First-principles data

When the reaction O-H* + Ru(EtCp)2 → O-Ru(EtCp)* + EtCpH (Ru(EtCp)2 = bis(ethylcyclopentadienyl)ruthenium) at a full inhibitor layer of HCOOH (bound by HCOOH + OH* → CHO2* + H2O; 4.1 per nm²), less one molecule per cell, on amorphous SiO2 surface with an OH density of 4.1 nm⁻² (in-plane cell area 1.45 nm², pressure of the gas 10 Pa) is calculated with transition-state theory on ωB97M-V//r²SCAN+rVV10 (remark: not checked against measurements; from a constrained structure, not a true saddle; one patch of a glass that a learned potential made; the slab has a lower form; with estimated vibrations), the Arrhenius activation energy of the reaction from the adsorbed state (250 °C) is 3.18 eV, the log10 of the rate constant of the reaction from the adsorbed state in s⁻¹ (250 °C) is -19.5, the log10 of the reverse rate constant in s⁻¹ (250 °C) is 5.4 and the log10 of the reaction probability per collision (250 °C) is -29.7.